Simulation summary

| Formula | Space group | Theory | Result |
|---|---|---|---|
| C24H23BrO3 | P1, No. 1 | r2SCAN+rVV10 | electron density-of-states effective mass 6.7 m₀; Nc at room temperature 4.4e+20 cm⁻³; splitting between the lowest and second-lowest conduction bands 0.38 eV; hole effective mass mh* 8.9 m₀; density of states effective mass of holes 6.7 m₀; effective density of states in the valence band at room temperature 4.3e+20 cm⁻³ |
| K2Ag2NpSe4 | C2/m, No. 12 | r2SCAN+rVV10 | electron density-of-states effective mass 6.9 m₀; Nc at room temperature 4.6e+20 cm⁻³; energy distance to the next-lowest conduction band with the same spin orientation 0.00 eV; hole effective mass mh* 1.1 m₀; density of states effective mass of holes 2.1 m₀; effective density of states in the valence band at room temperature 7.7e+19 cm⁻³ |
| AgCdScCl6 | P-31c | r2SCAN+rVV10 | electron density-of-states effective mass 10 m₀; Nc at room temperature 8e+20 cm⁻³; splitting between the lowest and second-lowest conduction bands 0.00 eV; hole effective mass mh* 2.5 m₀; density of states effective mass of holes 7.5 m₀; effective density of states in the valence band at room temperature 5.2e+20 cm⁻³ |
| Na2ZnBe2O4 | C2/m, No. 12 | r²SCAN | electron density-of-states effective mass 0.44 m₀; Nc at room temperature 7.3e+18 cm⁻³; splitting between the lowest and second-lowest conduction bands 2.55 eV; hole effective mass mh* 1.7 m₀; density of states effective mass of holes 4.3 m₀; effective density of states in the valence band at room temperature 2.2e+20 cm⁻³ |
| YAgS2 | Imma, No. 74 | r²SCAN | electron density-of-states effective mass 0.30 m₀; Nc at room temperature 4.1e+18 cm⁻³; splitting between the lowest and second-lowest conduction bands 0.29 eV; hole effective mass mh* 0.58 m₀; density of states effective mass of holes 1.9 m₀; effective density of states in the valence band at room temperature 6.7e+19 cm⁻³ |
| K2NaCo2F7 | C2, No. 5 | r2SCAN+U | electron density-of-states effective mass 43 m₀; Nc at room temperature 7e+21 cm⁻³; energy distance to the next-lowest conduction band with the same spin orientation 0.00 eV; hole effective mass mh* 29 m₀; density of states effective mass of holes 23 m₀; effective density of states in the valence band at room temperature 2.7e+21 cm⁻³ |
| Sr2FeRuO6 | C2/m, No. 12 | r2SCAN+U | electron density-of-states effective mass 7.2 m₀; Nc at room temperature 4.9e+20 cm⁻³; energy distance to the next-lowest conduction band with the same spin orientation 0.04 eV; hole effective mass mh* 2.4 m₀; density of states effective mass of holes 7.8 m₀; effective density of states in the valence band at room temperature 5.5e+20 cm⁻³ |
| GeSi2Se6 | C2/c, No. 15 | r2SCAN+rVV10 | electron density-of-states effective mass 0.64 m₀; Nc at room temperature 1.3e+19 cm⁻³; splitting between the lowest and second-lowest conduction bands 0.73 eV; hole effective mass mh* 1.1 m₀; density of states effective mass of holes 1.5 m₀; effective density of states in the valence band at room temperature 4.7e+19 cm⁻³ |
| LuAg3Cl6 | R-3, No. 148 | r2SCAN+rVV10 | electron density-of-states effective mass 0.36 m₀; Nc at room temperature 5.4e+18 cm⁻³; splitting between the lowest and second-lowest conduction bands 1.52 eV; hole effective mass mh* 2.7 m₀; density of states effective mass of holes 7.6 m₀; effective density of states in the valence band at room temperature 5.2e+20 cm⁻³ |
| ZnPu2F8 | C2/m, No. 12 | r²SCAN | electron density-of-states effective mass 27 m₀; Nc at room temperature 3.5e+21 cm⁻³; energy distance to the next-lowest conduction band with the same spin orientation 0.03 eV; density of states effective mass of holes 31 m₀; effective density of states in the valence band at room temperature 4.2e+21 cm⁻³; spacing between the uppermost valence band and the next one of like spin 0.26 eV |
| 8H-cadmium(II) iodide | P3m1, No. 156 | r2SCAN+rVV10 | electron density-of-states effective mass 1.7 m₀; Nc at room temperature 5.7e+19 cm⁻³; splitting between the lowest and second-lowest conduction bands 0.04 eV; hole effective mass mh* 1.3 m₀; density of states effective mass of holes 5.2 m₀; effective density of states in the valence band at room temperature 3e+20 cm⁻³ |
| MgCd4O5 | I-4 | r²SCAN | electron density-of-states effective mass 0.16 m₀; Nc at room temperature 1.6e+18 cm⁻³; hole effective mass mh* 2.3 m₀; density of states effective mass of holes 4.6 m₀; effective density of states in the valence band at room temperature 2.5e+20 cm⁻³; ΔE(VB1–VB2) 0.00 eV |